DFT results

crystal, case, method, softest optical mode frequency at q = 0 (negative if unstable) [1/cm]
Cu3Au-type ZrPt3, +0.75% biaxial strain in the (001) plane, r²SCAN, 106.9